Ti₃Pt₂Zn in #164; r2SCAN; compression modulus: 162 GPa
Sc₃Ni₂Al₄ in #174; r2SCAN; λ⟨ω²⟩ (r2SCAN, with any SOC correction): 124 meV²; r2SCAN logarithmically averaged phonon energy ħω_log, with the spin-orbit coupling correction if any: 13.4 meV
Ba3Ag2S4 in C2/m; r2SCAN+rVV10; ρ: 5.32 g/cm³; energy relative to competing phases: 10 meV atom⁻¹; E_coh per atom: 4.49 eV atom⁻¹
In₇GaP₈ in #216; r2SCAN+rVV10; lattice thermal conductivity κ_a at room temperature from r2SCAN BTE calculations: 42.55 W/m-K; lattice thermal conductivity along the b axis at room temperature (BTE, r2SCAN): 42.55 W/m-K; κ_L,c(300 K) from DFT (r2SCAN) + phonon BTE: 42.55 W/m-K; phonon mean free path at which the normalized cumulative κ_L reaches 0.5 (BTE with r2SCAN, T = 300 K): 481.2 nm; isotropic average of the lattice thermal conductivity tensor at room temperature without isotopic disorder (phonon Boltzmann equation, r2SCAN meta-GGA): 43.08 W/m-K; τ_4ph⁻¹/τ_tot⁻¹ for heat-carrying modes (r2SCAN-BTE, T = 300 K): 25.1 %
SnSi3O8 in P3221; HSE06; calculated minimum vertical gap between the valence and conduction bands: 5.64 eV
Ba₂PbCeO₆ in #148, element: O, hole: whole; r2SCAN, with a whole hole; position of the first maximum in the first derivative of the full-core-hole O K-edge XAS spectrum: 529.4 eV; O K-edge first-peak energy with a full core hole: 530.1 eV; O K-edge XANES first-peak cross section (full core hole): 0.586 Mb; energy of the strongest O K-edge peak (full core hole): 533.2 eV
AlSiTe₃ in #162; r2SCAN+rVV10; energy per unit area required to peel a layer from the bulk: 16.8 meV/Å²
Hf₂S in #164; r2SCAN; net magnetization: 0.00 μB/atom
MgZr3Co8 in R3m, (11-20) surface; r2SCAN; specific surface energy: 2.33 J/m2
BiPd₂Te₃ in #156; r2SCAN+rVV10; net magnetization: 0.00 μB/atom
VSO₄ in #63; r2SCAN+U; ρ: 3.52 g/cm³; energy relative to competing phases: 69 meV atom⁻¹
CuInF₆ in #148; HSE06 (remark: without scattering by spins); aa component of the lattice thermal conductivity tensor at room temperature (phonon Boltzmann equation, DFT-HSE06): 4.98 W/m-K; lattice thermal conductivity along the b axis at room temperature from the Boltzmann transport equation with HSE06: 4.98 W/m-K; c-axis κ_l at room temperature obtained by solving the BTE at the HSE06 level: 7.19 W/m-K; average lattice thermal conductivity without isotope scattering at room temperature from the Boltzmann transport equation using HSE06: 5.72 W/m-K; lattice thermal conductivity along the most conductive direction at room temperature from the Boltzmann transport equation with HSE06: 7.19 W/m-K